Calculated properties

- first intermediate in the aqueous cleavage of the Si-O bond of SiF3-OAs(OH)2 (a cluster model of arsenic-doped oxide) by H3PO4, 3 further explicit waters, etchant at 1 mol/L, associative path; at this point: adduct: B3LYP-D4/C-PCM Si–O distance to the leaving group 1.647 Å
- intermediate in the aqueous cleavage of the Si-O bond of Si(CH2SiH3)(OH)2-OSiH3 (a cluster model of a low-k film or a silane's monolayer) by acid hydrolysis with H3O⁺, 3 further explicit waters, etchant at 1 mol/L, associative path; at this point: adduct: B3LYP-D4/C-PCM Si–O distance to the leaving group 1.956 Å
- third intermediate in the aqueous cleavage of the Si-O bond of Si(OH)F2-OSi(OH)3 (a cluster model of SiO2) by acid hydrolysis with H3O⁺, 3 further explicit waters, etchant at 1 mol/L, associative path; at this point: adduct: B3LYP-D4/C-PCM Si–O distance to the leaving group 1.887 Å
- transition state of the gas-phase ligand exchange Ru(acac)2(CO)2 + SiH2Cl2 → Ru(acac)Cl(CO)2 + SiH2ClOC(CH3)(CHC(CH3)(O)), singlet path; acac: acetylacetonate: ωB97X-V length of the developing silicon–oxygen bond 1.73 Å, MBO(Si···O) for the bond being formed 0.80
- the first intermediate in the aqueous cleavage of the Si-O bond of Si(OH)-O at a corner of the cube Si8O12, whose other corners bear H (a cluster model of SiO2) by HF with H3O⁺, 3 further explicit waters, etchant at 1 mol/L, its parts already together, associative path; at this point: adduct: B3LYP-D4/C-PCM Si–O distance to the leaving group 1.646 Å, silicon–fluorine distance in the new bond 1.785 Å, ∠(new ligand–central atom–leaving group) 89 °
- intermediate in the aqueous cleavage of the Si-O bond of Si(OH)3-OAl(OH)2(H2O) (a cluster model of a silicate of Al) by OH⁻, 3 further explicit waters, etchant at 1 mol/L, associative path; at this point: adduct: B3LYP-D4/C-PCM Si–O distance to the leaving group 1.944 Å
- the first intermediate in the aqueous cleavage of the Si-O bond of Si(OH)2F-OSi(OH)3 (a cluster model of SiO2) by acid hydrolysis with H3O⁺, 3 further explicit waters, etchant at 1 mol/L, associative path; at this point: adduct: B3LYP-D4/C-PCM Si–O distance to the leaving group 1.638 Å
- third transition state in the aqueous cleavage of the Si-O bond of SiH-O at a corner of the cage Si4O6, whose other corners bear H (a cluster model of hydrogen silsesquioxane) by water (helped by H3PO4), 3 further explicit waters, etchant at 1 mol/L, associative path; at this point: Si-O breaks: B3LYP-D4/C-PCM Si–O distance to the leaving group 1.776 Å, magnitude of the imaginary vibrational frequency 37 1/cm